[HSE06] tetragonal IrPtNiGa (space group P4/nmm, No. 129) (remark: doubtful): mean atomic volume = 13.7 Å³/atom